Simulation summary

Within r2SCAN, Rh2FeNp (P4/mmm, tetragonal) is found to have an orbital-resolved DOS at EF for Np 6d (eV⁻¹ per Np atom) of 0.30, an orbital-resolved DOS at EF for Np 5f (eV⁻¹ per Np atom) of 1.64, an orbital-resolved DOS at EF for Fe 3d (eV⁻¹ per Fe atom) of 1.07 and an orbital-resolved DOS at EF for Rh 4d (eV⁻¹ per Rh atom) of 0.51.
LaCaSe2 (I41/amd, tetragonal) was studied in r²SCAN+rVV10, where its orbital-resolved DOS at EF for Ca 3d (eV⁻¹ per Ca atom) equals 0.25, its orbital-resolved DOS at EF for La 5d (eV⁻¹ per La atom) equals 1.00, its orbital-resolved DOS at EF for La 4f (eV⁻¹ per La atom) equals 0.15 and its orbital-resolved DOS at EF for Se 4p (eV⁻¹ per Se atom) equals 0.048.
Within r2SCAN, AlRhV6 (Pm-3, cubic) is found to have an orbital-resolved DOS at EF for V 3d (eV⁻¹ per V atom) of 1.03, an orbital-resolved DOS at EF for Rh 4d (eV⁻¹ per Rh atom) of 0.23 and an orbital-resolved DOS at EF for Al 3p (eV⁻¹ per Al atom) of 0.12.
RuYAsO (P4/nmm, tetragonal) was studied in r2SCAN, where its orbital-resolved DOS at EF for Y 4d (eV⁻¹ per Y atom) equals 0.059, its orbital-resolved DOS at EF for Ru 4d (eV⁻¹ per Ru atom) equals 0.71, its orbital-resolved DOS at EF for As 4s (eV⁻¹ per As atom) equals 0.001, its orbital-resolved DOS at EF for As 4p (eV⁻¹ per As atom) equals 0.11 and its orbital-resolved DOS at EF for O 2p (eV⁻¹ per O atom) equals 0.012.